GGA-PBEsol gives Ba4As2S (Fd-3m) (on the lattice of Ba4P2S) a Poisson's ratio (Hill average) of 0.451.

HSEsol gives In3GaN3Sb (P3m1) a calculated band gap of 0.0 eV.

GGA-PBEsol predicts that CaZnV2O7 (C2) has a volume of 13 Å³/atom.

GGA-PBEsol predicts that orthorhombic YGeNO$_{2}$ (I2$_{1}$2$_{1}$2$_{1}$) has a calculated smallest direct gap of 1.160 eV.

MGGAC gives C8H6Se2 (P21/c) a hole mass (harmonic mean over directions) of 2.998 m_e.

DFT-LDA gives monoclinic TiTa$_{2}$WS$_{8}$ (P2/m) a volume of 17 Å³/atom.

r²SCAN gives MoCr5AlGa (Pmm2) (-1.2% biaxial strain in the (001) plane) a density of states within about 0.2 eV of the Fermi level of 0.658 states/eV per atom, an energy relative to the unstrained cell of 5.432 meV/atom and a mean in-plane stress, positive in tension of -5.877 GPa.

PBE0 gives monoclinic SnCdSSe (P2/m) a calculated band gap of 1.1 eV.